AlTa2C (R3m) | PBEsol | min. optical phonon freq. at Γ (imag. as negative): 138.5 cm-1
Ti6Si2C (P-62m) | r2SCAN | V/N: 14 Å³/atom